Calculated properties

At the PBE level, ordered Mg<sub>0.5</sub>Zn<sub>0.5</sub>Be<sub>2</sub>N<sub>2</sub> in #166 shows a formation enthalpy of -0.8 eV/atom.
According to r2SCAN, Ni<sub>2</sub>SnSr<sub>6</sub> in #71 has a formation enthalpy of -0.2 eV/atom.
At the r2SCAN level, CaNi3SiB in P6/mmm shows a formation enthalpy of -0.5 eV/atom.
According to r2SCAN, OsRe<sub>2</sub>U<sub>2</sub> in #63 has a formation enthalpy of 0.0 eV/atom.
At the r2SCAN level, PtSbSe in #198 shows a formation enthalpy of -0.5 eV/atom.
According to r²SCAN+D3, Cd(OH)2·H2O in Pmn21 has a formation enthalpy of -1.1 eV/atom.
At the PBE level, AuCs<sub>2</sub>I in #166 shows a formation enthalpy of -0.9 eV/atom.
At the PBE level, GeHg<sub>2</sub>Se<sub>4</sub> in #121 shows a formation enthalpy of -0.2 eV/atom.
According to r2SCAN, AsBeO<sub>6</sub>V in #1 has a formation enthalpy of -2.1 eV/atom.
According to r2SCAN, ordered Hg<sub>0.25</sub>Cd<sub>0.75</sub>O in #5 has a formation enthalpy of -1.0 eV/atom.
According to PBE, half-Heusler MgPdSb has a formation enthalpy of -0.6 eV/atom.
In experiments on Br2Pb (PbCl2 type, Pnma), the formation enthalpy is -66.2 kcal/mol (298 K). According to HSEsol, Br<sub>2</sub>Pb in #11 has a formation enthalpy of -1.0 eV/atom.
At the PBE level, AuCa<sub>2</sub>Ir in #225 shows a formation enthalpy of -0.5 eV/atom.
According to r²SCAN+rVV10, AgK<sub>2</sub>Se<sub>4</sub>Ta in #70 has a formation enthalpy of -1.1 eV/atom.
At the r2SCAN level, C<sub>2</sub>PaSc in #141 shows a formation enthalpy of -0.6 eV/atom.
According to r²SCAN+U+rVV10, Cl<sub>6</sub>FeRu in #149 has a formation enthalpy of -0.9 eV/atom.
At the r2SCAN level, Cs<sub>2</sub>I<sub>6</sub>PTl in #225 shows a formation enthalpy of -0.9 eV/atom.
Experiment gives Ga2Te3 (F-43m) a formation enthalpy of -199 kJ/mol, or -0.4125 eV/atom (298 K, calorimetry). At the r²SCAN+rVV10 level, Ga<sub>2</sub>Te<sub>3</sub> in #44 shows a formation enthalpy of -0.4 eV/atom.
At the PBEsol level, KOs2O6 in Fd-3m shows a formation enthalpy of -1.3 eV/atom.
At the r2SCAN level, MnFe3B in Pmmn shows a formation enthalpy of -0.2 eV/atom.
According to r²SCAN+rVV10, Cs2LuIO6 in Fm-3m has a formation enthalpy of -1.8 eV/atom.
According to r2SCAN, CrMoO<sub>7</sub>Sr in #12 has a formation enthalpy of -2.3 eV/atom.
At the r2SCAN level, WCo2B3 in P21/m shows a formation enthalpy of -0.2 eV/atom.
At the r2SCAN level, Li7Zr2N5 in R3m shows a formation enthalpy of -1.0 eV/atom.